{"formula": "Br1 Mn2 Sb1", "sg": "P3m1", "xc": "optB88-vdW", "formation energy [eV per atom]": -0.01}